| formula | case | theory | remark | 0 K thermochemical threshold energy [eV] |
|---|---|---|---|---|
| gas-phase DEA reaction Mo(O)HCl + e⁻ → Mo(O)H + Cl⁻ | - | r²SCAN-D4//ωB97X-D3(BJ) | not checked against measurements | 1.14 |
| the gas-phase dissociative ionization e⁻ + GeMeCl3 → GeMeCl2⁺ + Cl + 2 e⁻ | - | ωB97M-V//ωB97X-D3(BJ) | not checked against measurements | 11.67 |
| gas-phase ion-pair formation e⁻ + CH2NMe2 → NMe2⁺ + CH2⁻ + e⁻ | parent molecule: dimethylaminomethyl radical | B2GP-PLYP-D3(BJ)//ωB97X-D3(BJ) | not checked against measurements; a ground state's spin is unsure; the ion is taken intact, though it has a lower isomer | 12.33 |
| gas-phase ion-pair formation e⁻ + SiMe2(CF3) → SiMe(CF3)⁻ + CH3⁺ + e⁻ | - | B2GP-PLYP-D3(BJ)//ωB97X-D3(BJ) | not checked against measurements | 11.14 |
| the gas-phase ion-pair formation e⁻ + NbI2 → NbI⁺ + I⁻ + e⁻ | - | ωB97M-V//ωB97X-D3(BJ) | not checked against measurements | 7.52 |
| the gas-phase dissociative electron attachment e⁻ + Ru(O2CH)3 → Ru(O2CH)2 + O2CH⁻ | - | PBE0-D3(BJ)//ωB97X-D3(BJ) | not checked against measurements | -0.20 |
| gas-phase DEA reaction SiH2F + e⁻ → SiHF + H⁻ | - | ωB97M-V//ωB97X-D3(BJ) | not checked against measurements | 1.55 |
| dissociative electron attachment to gas-phase AlCl3(CO) giving AlCl2(CO)⁻ (a weakly bound complex of fragments) + Cl | - | B2GP-PLYP-D3(BJ)//ωB97X-D3(BJ) | not checked against measurements | 3.05 |
| gas-phase dissociative ionization e⁻ + MoCl2(NCMe)2 → MoCl(NCMe)2⁺ + Cl + 2 e⁻ | NCMe: acetonitrile | r²SCAN-D4//ωB97X-D3(BJ) | not checked against measurements | 9.67 |
| gas-phase DEA reaction ClCN + e⁻ → CN + Cl⁻ | parent molecule: cyanogen chloride | B2GP-PLYP-D3(BJ)//ωB97X-D3(BJ) | not checked against measurements | 0.97 |
| gas-phase dissociative electron attachment e⁻ + NiF(dmamp) → Ni(dmamp) + F⁻ | dmamp: 1-dimethylamino-2-methyl-2-propoxo | PBE0-D3(BJ)//ωB97X-D3(BJ) | not checked against measurements | 2.06 |
| gas-phase dissociative electron attachment e⁻ + InMe3(OMe2) → InMe3⁻ + Me2O | - | PBE0-D3(BJ)//ωB97X-D3(BJ) | not checked against measurements | 0.23 |
| gas-phase dissociative electron attachment e⁻ + AsH2(NHMe) → AsH(NHMe)⁻ + H | - | PBE0-D3(BJ)//ωB97X-D3(BJ) | not checked against measurements | 2.00 |
| gas-phase dissociative ionization e⁻ + GeMeF3 → GeF3 + CH3⁺ + 2 e⁻ | - | PBE0-D3(BJ)//ωB97X-D3(BJ) | not checked against measurements | 13.57 |
| gas-phase DEA reaction GaF2Br + e⁻ → GaFBr + F⁻ | - | B2GP-PLYP-D3(BJ)//ωB97X-D3(BJ) | not checked against measurements | 1.77 |
| gas-phase dissociative ionization e⁻ + Ti(CF3)(OMe)3 → Ti(OMe)3⁺ + CF3 + 2 e⁻ | - | r²SCAN-D4//ωB97X-D3(BJ) | not checked against measurements | 9.06 |
| gas-phase DEA reaction NbF5 + e⁻ → NbF4 + F⁻ | - | PBE0-D3(BJ)//ωB97X-D3(BJ) | not checked against measurements | 1.96 |
| the gas-phase ion-pair formation e⁻ + ZnCl(NEtMe) → ZnCl⁻ + NEtMe⁺ (rearranged) + e⁻ | - | PBE0-D3(BJ)//ωB97X-D3(BJ) | not checked against measurements | 5.95 |
| gas-phase ion-pair formation e⁻ + SiEtF3 → SiF3⁻ + C2H5⁺ + e⁻ | - | PBE0-D3(BJ)//ωB97X-D3(BJ) | not checked against measurements | 9.88 |
| electron-impact cracking of H2O gas to OH⁺ + H + 2e⁻ | - | r²SCAN-D4//ωB97X-D3(BJ) | not checked against measurements | 17.86 |
| gas-phase dissociative electron attachment e⁻ + TiCp → Ti + Cp⁻ | - | CCSD(T)//ωB97X-D3(BJ) | not checked against measurements; a ground state's spin is unsure | 1.79 |
| appearance of F⁺ from gaseous SiFBr3 under electron impact (co-products: SiBr3 + 2 e⁻) | - | ωB97M-V//ωB97X-D3(BJ) | not checked against measurements | 23.86 |
| electron ionization of gaseous B2(OH)4 with neutral loss of HOBB(OH)2 to leave OH⁺ and 2 free electrons | parent molecule: tetrahydroxydiboron | PBE0-D3(BJ)//ωB97X-D3(BJ) | not checked against measurements | 19.08 |
| gas-phase dissociative electron attachment e⁻ + Ga(C5Me5)Me2 → Ga(C5Me5)Me + CH3⁻ | - | PBE0-D3(BJ)//ωB97X-D3(BJ) | not checked against measurements | 3.02 |
| gas-phase dissociative ionization e⁻ + W(O)Me2 → W(O)Me⁺ + CH3 + 2 e⁻ | - | CCSD(T)//ωB97X-D3(BJ) | not checked against measurements; a ground state's spin is unsure | 10.70 |
| the gas-phase dissociative electron attachment e⁻ + Zn(NMe2)2 → Zn(NMe2) + NMe2⁻ | - | PBE0-D3(BJ)//ωB97X-D3(BJ) | not checked against measurements | 2.41 |
| gas-phase dissociative electron attachment e⁻ + SbCl2(NMe2) → SbCl2 + NMe2⁻ | - | ωB97M-V//ωB97X-D3(BJ) | not checked against measurements | 1.90 |
| gas-phase dissociative electron attachment e⁻ + CoCl2(OMe2) → CoCl(OMe2)⁻ (as loosely held pieces) + Cl | - | ωB97M-V//ωB97X-D3(BJ) | not checked against measurements | 3.44 |
| gas-phase dissociative electron attachment e⁻ + CuH(acac) → Cu(acac)⁻ + H | acac: acetylacetonato | B2GP-PLYP-D3(BJ)//ωB97X-D3(BJ) | not checked against measurements; the double hybrid and the other functionals disagree | 0.92 |
| gas-phase ion-pair formation e⁻ + AlMe(OtBu) → Al(OtBu)⁺ + CH3⁻ + e⁻ | - | PBE0-D3(BJ)//ωB97X-D3(BJ) | not checked against measurements | 9.94 |
| SBr⁻ + F dissociation channel of electron attachment to an isolated SFBr molecule | - | PBE0-D3(BJ)//ωB97X-D3(BJ) | not checked against measurements | 0.95 |
| the gas-phase dissociative ionization e⁻ + Mo(OMe) → Mo⁺ + OCH3 + 2 e⁻ | - | CCSD(T)//ωB97X-D3(BJ) | not checked against measurements | 10.15 |